ωB97X-D3(BJ) predicts that the gas-phase silylation Ru(dmpd)2 + SiH4 → Ru(SiH3)(dmpd) + Hdmpd (Hdmpd: 2,4-dimethyl-1,3-pentadiene, dmpd: 2,4-dimethylpentadienyl) has a Ru-Si distance (new bond in the first product) of 2.38 Å, a Ru-Si Mayer bond order (new bond in the first product) of 0.92, a Hirshfeld charge on the Ru in the first product of 0.33 e, a H-C distance (new bond in the second product) of 1.10 Å and a H-C Mayer bond order (new bond in the second product) of 0.96. ωB97X-V predicts that the gas-phase silylation Ru(Me-amd)2(CO)2 + SiH4 → Ru(Me-amd)(SiH3)(CO)2 + HMe-amd (HMe-amd: N,N'-dimethylacetamidine, Me-amd: N,N'-dimethylacetamidinate) has a Ru-Si distance (new bond in the first product) of 2.32 Å, a Ru-Si Mayer bond order (new bond in the first product) of 1.08 and a Hirshfeld charge on the Ru in the first product of 0.31 e. ωB97X-D3(BJ) predicts that the gas-phase silylation Ru(EtCp)(dmpd) + SiH4 → Ru(EtCp)(SiH3) + Hdmpd (Hdmpd: 2,4-dimethyl-1,3-pentadiene, dmpd: 2,4-dimethylpentadienyl) has a Ru-Si distance (new bond in the first product) of 2.24 Å, a Ru-Si Mayer bond order (new bond in the first product) of 1.09, a Hirshfeld charge on the Ru in the first product of 0.20 e, a H-C distance (new bond in the second product) of 1.10 Å and a H-C Mayer bond order (new bond in the second product) of 0.96. ωB97X-D3(BJ) gives the gas-phase silylation Ru(CH3)Cp(CO)2 + SiH4 → Ru(SiH3)(CH3)(CO)2 + CpH a Ru-Si distance (new bond in the first product) of 2.29 Å, a Ru-Si Mayer bond order (new bond in the first product) of 1.05, a Hirshfeld charge on the Ru in the first product of 0.33 e, a H-C distance (new bond in the second product) of 1.11 Å and a H-C Mayer bond order (new bond in the second product) of 0.92. ωB97X-D3(BJ) predicts that the silyl-transfer reaction RuOF4 + Si2H6 → RuO(SiH3)F3 + SiH3F in the gas phase (remark: a species has a lower, rearranged form) has a Ru-Si distance (new bond in the first product) of 2.41 Å, a Ru-Si Mayer bond order (new bond in the first product) of 0.81 and a Hirshfeld charge on the Ru in the first product of 0.77 e. ωB97X-D3(BJ) gives the gas-phase silylation Ru(C2H5)Cp(CO)2 + SiH4 → Ru(SiH3)Cp(CO)2 + C2H6 a Ru-Si distance (new bond in the first product) of 2.36 Å, a Ru-Si Mayer bond order (new bond in the first product) of 0.90, a Hirshfeld charge on the Ru in the first product of 0.25 e, a H-C distance (new bond in the second product) of 1.10 Å and a H-C Mayer bond order (new bond in the second product) of 0.98. ωB97X-D3(BJ) predicts that the silyl-transfer reaction RuF5 + Si2H6 → Ru(SiH3)F4 + SiH3F in the gas phase (remark: spin-contaminated; a species has a lower, rearranged form; a species is a high-lying doublet, not what would really form) has a Ru-Si distance (new bond in the first product) of 2.41 Å, a Ru-Si Mayer bond order (new bond in the first product) of 0.87 and a Hirshfeld charge on the Ru in the first product of 0.74 e.